DFT results

low-density non-crystalline InGaZnO₄ (mass density 5.24 g/cm³), Ga atom (bonded to 4 O at 1.82 to 1.91 Å), defect-free, quenched sample 2 by HSE06 on r2SCAN geometries (remark: such values missed their lab check; a learned potential made the glass) => ⁷¹Ga NMR quadrupolar coupling parameter C_Q 16.9 MHz